crystal; method; remark; log10 of the backward rate constant in s⁻¹ (300 °C, per site at unit coverages)
HCl* + * → Cl* + H* on Al-terminated Al3Ta(110), with * a surface site; harmonic transition-state theory on rev-vdW-DF2; "this method missed its lab check on barriers; a lower minimum than the products' lies just after the saddle"; 1.6